compound; symmetry; case; theory; remark; result
gas-phase dissociation SiPh(OMe)2 → Si(OMe)2 + Ph; -; -; B2GP-PLYP-D3(BJ)//ωB97X-D3(BJ); not checked against measurements; bond dissociation energy at 0 K 2.20 eV
Ru(0001) with a quarter monolayer of atomic oxygen adsorbed at hcp hollows in a (2×2) arrangement; -; O atom (bonded to C, and to Ru of the surface) of intact adsorbed tBuCOOH, surface concentration Γ = 0.99 nm⁻²; r2SCAN ΔSCF on r2SCAN+rVV10 geometries; its lab check passed, but had no case like this; core-level O 1s binding energy (from the Fermi level, calibrated to one measured line) 532.06 eV
loss of Cl⁻ from CHFCl2 on gas-phase electron attachment to leave neutral CHFCl; -; -; r2SCAN-D4//ωB97X-D3(BJ); not checked against measurements; thermochemical threshold energy at 0 K -0.29 eV
HfO2; Pca21; interstitial H, net spin 0 μB at charge +1 and 1 μB at charge 0; DD-r2SCAN; "one charge is never the lowest (negative U); such values missed their lab check"; "relaxation energy (charge +1, from the geometry of charge 0) 1.72 eV; Huang Rhys factor (charge +1, from the geometry of charge 0) 40; effective phonon energy (charge +1, along the +1/0 configuration coordinate) 40 meV; effective phonon energy (charge 0, along the +1/0 configuration coordinate) 40 meV; emission width at 0 K (hole capture at charge 0) 0.72 eV"
Ni2Al3; P-3m1; random distribution of Al on the Ni sublattice, defect-to-lattice-site ratio 12.0:100, corresponding to 30% of the nickel positions; DFT-PBEsol; many defects may have changed form on relaxing; density of states at the Fermi level 0.33 states/(eV atom)
dissociative electron attachment to gas-phase O2CH yielding HCO⁻ + O; -; parent molecule: the neutral radical of the formato ligand; ωB97M-V//ωB97X-D3(BJ); not checked against measurements; thermochemical threshold energy at 0 K 3.92 eV
the first intermediate in the aqueous cleavage of the Si-Si bond of Si(SiH3)(PH2)(OH)-SiH3 (a cluster model of silicon with phosphorus) by OH⁻; -; "3 further explicit waters, etchant at 1 mol/L, associative path; at this point: adduct"; B3LYP-D4/C-PCM; -; Si-Si distance (bond to the leaving group) 2.353 Å
isolated Br⁰–Zr⁰ atom pair; -; lowest electronic state identified; scalar-relativistic r2SCAN; -; "energy of the next electron configuration found above the lowest (1.3 Å apart) 0.58 eV; energy of the next electron configuration found above the lowest (1.4 Å apart) 0.02 eV; energy of the next electron configuration found above the lowest (1.5 Å apart) 0.14 eV; energy of the next electron configuration found above the lowest (1.6 Å apart) 0.11 eV; energy of the next electron configuration found above the lowest (1.8 Å apart) 0.12 eV; energy of the next electron configuration found above the lowest (2 Å apart) 0.12 eV"
aqueous cleavage of the Si-Si bond of SiH(OSiH3)2-SiH3 (a cluster model of silicon's native oxide) by F⁻; -; associative pathway, 3 additional explicit waters, etchant concentration 1 mol/L; PBE0-D3(BJ)/SMD//B3LYP-D4; "this method missed its lab check; the change with temperature is unreliable; B3LYP-D4 and ωB97M-V disagree, so the saddle may be misplaced"; log10 of the Eyring rate per bond in s⁻¹ (80 °C, 1 mol/L of etchant) 2.0
H-covered Ge(001)-2×1; -; reaction H* + H* → H2(g) (recombinative desorption) at the two atoms of one dimer (Ge-H and Ge-H), surface cell area 2.56 nm²; r2SCAN+rVV10; not checked against measurements; "reaction energy (to the separated products) 1.41 eV; reaction energy (to the adsorbed products, before desorption) 1.36 eV; desorption energy of the gaseous product 0.05 eV"
gas-phase dissociation 1-C4F8 → CF3CFCFCF2 + F; -; parent molecule: octafluoro-1-butene; B2GP-PLYP-D3(BJ)//ωB97X-D3(BJ); not checked against measurements; bond dissociation energy at 0 K 4.47 eV
β-Si3N4; P63/m; Mn on Si's site, charge -1, spin 2, about Cs symmetry, nucleus: Mn with 4 N at 1.85 to 1.93 Å, part of the defect and with the most spin; PBEsol on HSE06 geometries; "transition-metal guests' couplings missed their lab check; the orbital term is left out, and may be large"; "isotropic ⁵⁵Mn hyperfine coupling a -89.0 MHz; axial ⁵⁵Mn hyperfine coupling b (A∥ = a + 2b) -26.8 MHz"
clean Mo(110); -; "reaction MoCl5 → MoCl4* + Cl* at a full inhibitor layer of butanal (bound by butanal → C4H7O* + ½ H2; 5.9 per nm²), less one molecule per cell,, 1.54 nm² surface unit cell"; rev-vdW-DF2//r2SCAN+rVV10; "not checked against measurements; other bonds change too; the inhibitors move aside, over an unknown barrier"; reaction energy (from the separated reactants to the adsorbed products) -2.04 eV
non-crystalline Ga2O3; -; "O atom (bonded to 3 Ga; 3.49 Å from the defect) at interstitial H (charge -1; as a hydroxyl; nearest metals Ga at 2.2 Å, Ga at 2.7 Å, Ga at 3.0 Å, Ga at 3.2 Å and Ga at 3.3 Å)"; LAK on r2SCAN geometries; "such values missed their lab check; a learned potential made the glass; metals trap two of the electrons, and in HSE06 such forms are almost never as stable as charge +1; includes a lasting rearrangement of the glass"; quadrupole coupling C_Q of ¹⁷O 6.45 MHz
amorphous SiO2 with 4.1×10¹⁴ OH/cm²; -; inhibitor layer of dichlorodimethylsilane (bound by SiMe2Cl2 + H* → SiC2H6Cl* + HCl), 1.45 nm² surface unit cell; optB88-vdW//r2SCAN+rVV10; "r2SCAN+rVV10 missed its lab check on layers' densities and losses; one patch of a glass that a learned potential made; the slab has a lower form; this layer may not form"; "reaction energy per added molecule (from 0 to 0.7 per nm²) -0.71 eV; reaction energy per added molecule (from 0.7 to 1.4 per nm²) -0.52 eV; reaction energy per added molecule (from 1.4 to 2.1 per nm²) -0.42 eV; reaction energy per added molecule (from 2.1 to 2.8 per nm²) -0.29 eV; reaction energy per added molecule (from 2.8 to 3.4 per nm²) 0.06 eV"
amorphous 1:3:2 indium-gallium-zinc oxide; -; In atom (bonded to 6 O at 2.04 to 2.48 Å), quenched structure 1, no defects; HSE06 on r2SCAN geometries; "such values missed their lab check, which had only other elements; a learned potential made the glass"; quadrupole coupling C_Q of ¹¹⁵In 353 MHz
dissociation of adsorbed SiH3F into adsorbed SiH2F and an adsorbed H atom on Si-terminated PtSi(011) (axes b < a < c); -; -; RPBE//rev-vdW-DF2; -; energy of the transition state relative to the gas-phase reactant 0.58 eV
SiClI3 on tetragonal MoSi2(112) with Si termination; -; -; RPBE//rev-vdW-DF2; "the same calculation in rev-vdW-DF2 missed its lab check; an adsorbate has partly split"; "adsorption energy (negative if bound) -0.68 eV; formation energy (against HCl(g), SiH4(g), HI(g) and H2(g)) -3.08 eV"
RuGa; Pm-3m; antiphase boundary on (112), with a shift of 1/2[11-1], after sliding sideways from the ideal structure; PBEsol on r2SCAN geometries; the same calculation in r2SCAN missed its lab check; fault energy 597 mJ/m²
intermediate in the gas-phase ligand metathesis AlH(CH3)2 + AlI3 → Al(CH3)2I + AlHI2; -; singlet, both breaking and forming bonds present; ωB97X-D3(BJ); -; "Al-H distance (bond that the reaction breaks) 1.74 Å; Al-H Mayer bond order (bond that the reaction breaks) 0.41; Al-I distance (bond that the reaction breaks) 2.58 Å; Al-I Mayer bond order (bond that the reaction breaks) 0.77; Al-I distance (bond that the reaction forms) 2.67 Å; Al-I Mayer bond order (bond that the reaction forms) 0.57"
chlorine-passivated Si0.5Ge0.5(100)-(2×1) surface with a single Cl on every dimer atom; -; reaction SiH2Cl2 → SiH2Cl* + Cl* (opening one of the surface's Si-Ge bonds), 1.22 nm² slab cell, gas phase at 10 Pa; transition-state theory on ωB97M-V//r2SCAN+rVV10; "r2SCAN+rVV10 missed its lab check on sticking probabilities; a lower path may exist; one random arrangement of the alloy; the product can fall back, so it assumes a further step that takes 1 s; with estimated vibrations"; "log10 of the net rate per site in s⁻¹, ignoring competing reactions (150 °C) -26.8; log10 of the net rate per site in s⁻¹, ignoring competing reactions (250 °C) -24.2; log10 of the net rate per site in s⁻¹, ignoring competing reactions (350 °C) -22.4; log10 of the net rate per site in s⁻¹, ignoring competing reactions (450 °C) -21.1"
*SiH3I → *SiH3 + *I on the Si/Ti-terminated Ti5Si3(0001) facet; -; -; harmonic transition-state theory on optB88-vdW//rev-vdW-DF2; "the same calculation in rev-vdW-DF2 missed its lab check on barriers; the program warned about an electronic state; an adsorbate has partly split; it probably has a faster way to split"; "log10 of the forward rate constant in s⁻¹ (200 °C) 7.7; log10 of the forward rate constant in s⁻¹ (300 °C) 8.5; log10 of the forward rate constant in s⁻¹ (400 °C) 9.0"
tin replacing aluminum at a Σ5 (310)[001] symmetrical tilt boundary in CsCl-structured RuAl; -; GB solute coverage = 1.18 atoms nm⁻²; PBEsol + Landauer transport; "the same calculation in r2SCAN missed its lab check on pure metals' clean boundaries; may not be converged"; "specific resistance added to the clean boundary's 0.080 fΩ m²; specific resistance 2.33 fΩ m²; mean electron reflection probability 75.4 %; Landauer conductance per area 0.3234 ×10¹⁵ S/m²"
an extra F atom in amorphous Ti37Al27C36; -; in one cell, at the most stable site, with nearby atoms Al 1.77, Al 1.81, Al 2.56 Å away, without zero-point energy; DFT (r2SCAN); "not checked against measurements; a learned potential made the glass"; solution energy at the most stable site (per atom, from F2 gas) -4.38 eV